Q: What does HSE06 give for cristobalite-type boron orthophosphate (I-4)?
A: The calculated min. direct gap is 9.76 eV.

Q: What does r2SCAN+rVV10 give for Tm5OsTe4 (I4/m)?
A: The formation energy per atom is -1.2 eV/atom.

Q: What does r2SCAN+rVV10 give for GaMoTe2 (C2/m)?
A: The average volume per atom is 32 Å³/atom.

Task: estimate the r²SCAN result for LaRu (P6_3/mmc).
Answer: net magnetic moment μ 0.0 μ_B/atom

Task: estimate the r²SCAN result for Lu3Sc5Ni8 (Pm-3m).
Answer: net magnetic moment μ 0.0 μ_B/atom

Q: What does r²SCAN give for ruthenium monoboride (P6_3/mmc)?
A: The formation energy per atom is -0.3 eV/atom.

Q: What does r²SCAN give for CsMn2SbBr2 (P222)?
A: The largest local moment is 4.34 μ_B, the magnetic polarization J is 0.14 T and the ferromagnetic stabilization energy relative to the lowest competing magnetic order is -241 meV per magnetic atom.

Q: What does r²SCAN give for Ag2ZrGa (Fm-3m)?
A: The calculated density is 8.75 g cm⁻³, the energy above the convex hull of competing phases is 260 meV per atom, the atomization energy per atom is 3.67 eV/atom and the total DOS at the Fermi energy is 0.33 per eV per atom.